Simulation summary

With r2SCAN, we obtain for Ti substituting for Sc in a sheet of ScSe2 (1 in 12) a net spin magnetisation per cell of 1 Bohr magnetons and a maximum atom-resolved spin moment of 0.331 Bohr magnetons.
Calculations on Hg substituting for In (site 1 of 2) in YScIn2N4 [P4mm] (1 in 8) with WC (remark: doubtful) yield a net spin magnetisation per cell of 0.337 Bohr magnetons and a maximum atom-resolved spin moment of 0.046 Bohr magnetons.
Calculations on P substituting for O (site 2 of 4) in CaAl2O4 [P21/m] (12.5% P) with HSE06 (remark: doubtful) yield a net spin magnetisation per cell of 0.333 Bohr magnetons and a maximum atom-resolved spin moment of 0.115 Bohr magnetons.
With HSE12s, we obtain for the Ag_{Rh} defect (next to 12 Rh) in Rh₇Co [Fm-3m] (1-in-28 replacement) (remark: not the ground state; doubtful) a net spin magnetisation per cell of 47.07 Bohr magnetons.
With HISS, we obtain for the Eu_{Sr} defect in ordered Sr₀.₅Ca₀.₅N₂ [C2] (1-in-4 replacement) a net spin magnetisation per cell of 7 Bohr magnetons and a maximum atom-resolved spin moment of 6.789 Bohr magnetons.
With HSE06, we obtain for CoPt₃Ni₂Al₆ [C2/m] a net spin magnetisation per cell of 3.54 Bohr magnetons and a maximum atom-resolved spin moment of 1.731 Bohr magnetons.
Calculations on the Mo_{Nb} defect in lithium niobite (LiNbO₂) [R3m] (1-in-13 replacement) with DD-RSH-CAM yield a net spin magnetisation per cell of 1 Bohr magnetons.
With MS0, we obtain for the Ge_{Al} defect in BaSr₂AlO₄F [I4/mcm] (1-in-4 replacement) a net spin magnetisation per cell of 1 Bohr magnetons and a maximum atom-resolved spin moment of 0.211 Bohr magnetons.